Simulation summary

With optB86b-vdW, we obtain for monoclinic ZnSb2F8 (#12) a magnetic moment per atom of 0.00 μB per atom.

With r2SCAN, we obtain for monoclinic LiCa2Nb3O10 (#14) a magnetic moment per atom of 0.00 μB per atom.